Calculated properties

1. CsNaMg₂P₂ in P4mm, no. 99: DFT (r2SCAN) average volume per atom 27.3 Å³ per atom
2. RaAuSF in P4/nmm: LDA+SOC (remark: doubtful: it includes the strain energy of another functional's geometry) formation energy from the elements -1.93 eV atom⁻¹
3. Ru₄NiPt₃P₄ in P4̄3m, no. 215: WC (remark: doubtful) N(E) within ~0.4 eV of EF 0.519 states/eV per atom
4. Co₃Pt in Pm3̄m, no. 221: DFT (r2SCAN) (remark: without LO-TO splitting) highest-frequency Γ mode without LO–TO splitting 224 cm-1
5. CuIn in P6₃/mmc, no. 194, +1.5% uniaxial strain along [1-100]: hybrid DFT (HSE06) (remark: doubtful: the k-mesh, or the interpolation on it, may be too coarse; without LO-TO splitting) highest-frequency Γ mode without LO–TO splitting 224 cm-1
6. VCuNi in P6̄m2, no. 187: hybrid DFT (HSE06) (remark: without LO-TO splitting) highest-frequency Γ mode without LO–TO splitting 263 cm-1
7. SrNa2SiTe4 in I-42m: DFT (r2SCAN) average volume per atom 34.1 Å³ per atom
8. Ag₃ScIn₂Se₆ in C2/m, no. 12: DFT (PBEsol) conduction-band effective mass 0.15 m0
9. Cd2HgZnSe4 in P-4m2: DFT (PBEsol) mass density 6.232 g/cc, mean nearest-neighbour distance 2.573 Å, lattice parameter a 4.222 Å, c lattice constant 12.06 Å, average distance from the Se site to its 4 nearest neighbors 2.596 Å
10. Mg4RhAg in P4/mmm: LAK average volume per atom 18.4 Å³ per atom
11. Ca6ZrSe8 in Fm-3m, at 4 GPa: PET-OMat-S+D3(BJ) (machine-learned potential) average volume per atom 24.5 Å³ per atom
12. AgRhCuSi in F-43m: DFT (PBEsol) formation energy from the elements -0.14 eV atom⁻¹
13. wurtzite-derived Mg₂PN₃: PET-OMat-S+D3(BJ) (machine-learned potential) formation energy from the elements -1.12 eV atom⁻¹
14. D019 Fe₃Ga in P6₃/mmc, no. 194, -1.6% biaxial strain in the (10-10) plane: optB86b-vdW computed band gap Eg 0.00 eV
15. ZrMoSe₃Te in P3m1, no. 156: r²SCAN+rVV10 formation energy from the elements -0.89 eV atom⁻¹
16. ZnSc₄As₄S in R3m, no. 160: PET-OMat-S (machine-learned potential) (remark: without LO-TO splitting) highest-frequency Γ mode without LO–TO splitting 355 cm-1
17. GdSbO₄ in P2/c, no. 13: hybrid DFT (HSE06) bulk modulus B0 122 GPa
18. Na₄BrF₃ in Pm3̄m, no. 221: DFT (PBEsol) (remark: doubtful: the cell and its end members may not have kept one structure) enthalpy of mixing ΔH_mix from the Fm3̄m end members NaF and NaBr 202.4 meV atom⁻¹
19. Sc₂InGaN₄ in R3m, no. 160, +0.8% uniaxial strain along [0001]: PET-OMAD-S (machine-learned potential) average volume per atom 11.1 Å³ per atom
20. CaSb2SnO6 in R3, +2.25% shear strain between [1-100] and [0001]: DFT (r2SCAN) (remark: doubtful) min. optical phonon freq. at Γ (imag. as negative) 35.42 cm-1, average electronic part of the relative permittivity 3.765, orientationally averaged refractive index in the long-wavelength limit 1.940
21. BeCdSeTe in Pmm2, no. 25: DFT (r2SCAN) lattice parameter a 4.054 Å, unit-cell edge length b 4.142 Å, c lattice constant 6.065 Å, mass density 5.348 g/cc, mean nearest-neighbour distance 2.447 Å, minimum first-shell distance around Te 2.467 Å
22. ZrPt₆Si₄ in P6̄m2, no. 187: AM05 (remark: doubtful: the average over energy may be far from the value at the Fermi level itself, and can even change the other way) N(E) within ~0.4 eV of EF 0.359 states/eV per atom
23. Mg₂Zn₂STe₂Se in Pm, no. 6: DFT (r2SCAN) computed band gap Eg 1.44 eV
24. B19 VPt in Pmma, +1.5% uniaxial strain along [001]: hybrid DFT (HSE06) computed band gap Eg 0.00 eV